First-principles data

## KNa2AsBr6 [R3, No. 146]
r2SCAN+rVV10 results
heat of formation: -1.26 eV per atom

## LaMgZnAl [F-43m, No. 216]
r²SCAN results
heat of formation: -0.29 eV per atom

## ThNAt [P4/nmm]
r2SCAN+rVV10 results
heat of formation: -1.94 eV per atom

## Zr4NiN2 [Cmcm]
r²SCAN results
heat of formation: -1.31 eV per atom